Simulation summary

Crystal; Symmetry; Theory; Remark; Volume [Å³ per atom]
MoNi2Zn; P4/mmm, No. 123; r2SCAN+rVV10; -; 12
La2PdPtGa4Al8; I4/mmm, No. 139; PET-MAD-S 1.6 (machine-learned potential); -; 19
TaPd8; I4/mmm, No. 139; EAM (force field); -; 15
MnCoPtGa; F-43m, No. 216; PBEsol; -; 13
Au8Cu; I4/mmm, No. 139; PBEsol; -; 16
Ba2Au2Sn; Immm, No. 71; LDA; -; 28
ordered Hf0.25Zr0.25Ti0.5S2; C2/m, No. 12; rVV10; -; 21
Cr6PdRh; Pm-3, No. 200; MS1; -; 12
Na2CuAs; Cmcm, No. 63; PBEsol; -; 21
GeSi5; P2_1/m, No. 11; r2SCAN+rVV10; -; 20
AgHgPS4; I-4, No. 82; PBEsol; -; 24
Li2LaSbO4; Imma, No. 74; r²SCAN; -; 14
Ni6AgBi; P4/mmm, No. 123; SOGGA; -; 12
Hg3Te2S; C2, No. 5; PET-OMAD-S+D3(BJ) (machine-learned potential); -; 26
Ca3Mg2Ga; Cmmm, No. 65; PBEsol; -; 28
Mg3Y3Zn2Al; P-62m, No. 189; PET-OMat-S (machine-learned potential); doubtful: it relaxed to a cell whose proportions differ from the given one's by over 8%; 23
Ga2Mg5Bi; I4/mmm; BEEF-vdW; -; 23
BaBi2; I41/amd; SOGGA; -; 35
La4YSn3; I4/mcm, No. 140; MACE-MPA-0 (machine-learned potential); -; 31
Na2ScO6I; R-3, No. 148; r²SCAN; -; 12
CdSnTe2; P4/mmm, No. 123; MACE-MPA-0 (machine-learned potential); -; 31
Rb2BaCd2SeS3; Cm, No. 8; r²SCAN; -; 32
Li6Ce2Bi3As; Cm; PBEsol; -; 22
Li2Pb2S3; C2/m, No. 12; r²SCAN; -; 23